Q: What does r2SCAN meta-GGA give for Cu<sub>2</sub>CdSiTeSe<sub>3</sub> (Cm, #8) (calculated at 300 K)?
A: The upper cut-off frequency enclosing 50% of the integrated spectral thermal conductivity κ(ω) for 100 nm grains is 35 1/cm and the upper cut-off frequency enclosing 90% of the integrated spectral thermal conductivity κ(ω) for 100 nm grains is 77 1/cm.

Task: estimate the r2SCAN meta-GGA result for CsSi(P<sub>2</sub>O<sub>7</sub>)F (P2<sub>1</sub>, #4) (calculated at 600 K).
Answer: upper cut-off frequency enclosing 50% of the integrated spectral thermal conductivity κ(ω) for 100 nm grains 134 1/cm and upper cut-off frequency enclosing 90% of the integrated spectral thermal conductivity κ(ω) for 100 nm grains 516 1/cm

Q: What does r2SCAN+U give for ZnNiF<sub>6</sub> (R-3, #148) (calculated at 600 K)?
A: The upper cut-off frequency enclosing 50% of the integrated spectral thermal conductivity κ(ω) for 100 nm grains is 70 1/cm and the upper cut-off frequency enclosing 90% of the integrated spectral thermal conductivity κ(ω) for 100 nm grains is 155 1/cm.

Task: estimate the r2SCAN meta-GGA result for Ba<sub>2</sub>ZnRhO<sub>6</sub> (Fm-3m, #225) (calculated at 600 K).
Answer: upper cut-off frequency enclosing 50% of the integrated spectral thermal conductivity κ(ω) for 100 nm grains 81 1/cm and upper cut-off frequency enclosing 90% of the integrated spectral thermal conductivity κ(ω) for 100 nm grains 428 1/cm

Q: What does r2SCAN+U give for LiCoPO<sub>4</sub> (C2/c, #15) (calculated at 600 K)?
A: The upper cut-off frequency enclosing 50% of the integrated spectral thermal conductivity κ(ω) for 100 nm grains is 102 1/cm and the upper cut-off frequency enclosing 90% of the integrated spectral thermal conductivity κ(ω) for 100 nm grains is 310 1/cm.

Q: What does r2SCAN+rVV10 give for Cs<sub>2</sub>GeS<sub>4</sub> (C2/m, #12) (calculated at 300 K)?
A: The upper cut-off frequency enclosing 50% of the integrated spectral thermal conductivity κ(ω) for 100 nm grains is 29 1/cm and the upper cut-off frequency enclosing 90% of the integrated spectral thermal conductivity κ(ω) for 100 nm grains is 62 1/cm.

Q: What does r2SCAN+U give for Co<sub>2</sub>GeO<sub>3</sub> (P-1, #2) (calculated at 300 K)?
A: The upper cut-off frequency enclosing 50% of the integrated spectral thermal conductivity κ(ω) for 100 nm grains is 64 1/cm and the upper cut-off frequency enclosing 90% of the integrated spectral thermal conductivity κ(ω) for 100 nm grains is 193 1/cm.

Task: estimate the r2SCAN meta-GGA result for YbHCl (P4/nmm, #129) (calculated at 300 K).
Answer: upper cut-off frequency enclosing 50% of the integrated spectral thermal conductivity κ(ω) for 100 nm grains 63 1/cm and upper cut-off frequency enclosing 90% of the integrated spectral thermal conductivity κ(ω) for 100 nm grains 113 1/cm

Task: estimate the r2SCAN+rVV10 result for Mg<sub>3</sub>Ga<sub>2</sub>Se<sub>6</sub> (R3, #146) (calculated at 300 K).
Answer: upper cut-off frequency enclosing 50% of the integrated spectral thermal conductivity κ(ω) for 100 nm grains 43 1/cm and upper cut-off frequency enclosing 90% of the integrated spectral thermal conductivity κ(ω) for 100 nm grains 108 1/cm

Q: What does r2SCAN meta-GGA give for antiperovskite Ca<sub>3</sub>SbN (calculated at 600 K)?
A: The upper cut-off frequency enclosing 50% of the integrated spectral thermal conductivity κ(ω) for 100 nm grains is 110 1/cm and the upper cut-off frequency enclosing 90% of the integrated spectral thermal conductivity κ(ω) for 100 nm grains is 301 1/cm.

Q: What does r2SCAN meta-GGA give for Ta<sub>6</sub>S (P-1, #2) (calculated at 600 K)?
A: The upper cut-off frequency enclosing 50% of the integrated spectral thermal conductivity κ(ω) for 100 nm grains is 60 1/cm and the upper cut-off frequency enclosing 90% of the integrated spectral thermal conductivity κ(ω) for 100 nm grains is 158 1/cm.

Q: What does r2SCAN+rVV10 give for Na<sub>3</sub>Ca<sub>3</sub>AlSb<sub>4</sub> (P6<sub>3</sub>mc, #186) (calculated at 300 K)?
A: The upper cut-off frequency enclosing 50% of the integrated spectral thermal conductivity κ(ω) for 100 nm grains is 32 1/cm and the upper cut-off frequency enclosing 90% of the integrated spectral thermal conductivity κ(ω) for 100 nm grains is 104 1/cm.

Q: What does r2SCAN meta-GGA give for CeZnPO (R-3m) (at 300 K)?
A: The upper cut-off frequency enclosing 50% of the integrated spectral thermal conductivity κ(ω) for 100 nm grains is 77 1/cm and the upper cut-off frequency enclosing 90% of the integrated spectral thermal conductivity κ(ω) for 100 nm grains is 134 1/cm.

Task: estimate the r2SCAN+U result for Ba<sub>4</sub>MnSn<sub>3</sub>O<sub>12</sub> (Im-3m, #229) (calculated at 300 K).
Answer: upper cut-off frequency enclosing 50% of the integrated spectral thermal conductivity κ(ω) for 100 nm grains 96 1/cm and upper cut-off frequency enclosing 90% of the integrated spectral thermal conductivity κ(ω) for 100 nm grains 240 1/cm

Q: What does r2SCAN meta-GGA give for BaAgB<sub>9</sub>O<sub>15</sub> (R3c, #161) (calculated at 300 K)?
A: The upper cut-off frequency enclosing 50% of the integrated spectral thermal conductivity κ(ω) for 100 nm grains is 265 1/cm and the upper cut-off frequency enclosing 90% of the integrated spectral thermal conductivity κ(ω) for 100 nm grains is 620 1/cm.

Q: What does r2SCAN+rVV10 give for NiPt<sub>2</sub>Se<sub>6</sub> (C2/m, #12) (calculated at 300 K)?
A: The upper cut-off frequency enclosing 50% of the integrated spectral thermal conductivity κ(ω) for 100 nm grains is 67 1/cm and the upper cut-off frequency enclosing 90% of the integrated spectral thermal conductivity κ(ω) for 100 nm grains is 114 1/cm.